Computed values

| crystal | symmetry | functional | theoretical energy gap [eV] |
|---|---|---|---|
| Ba2MgGa4Sn3 | P-4m2 | DFT (r2SCAN) | 0.0 |
| Tl2CdUBr8 | P2/m | r2SCAN+U | 1.6 |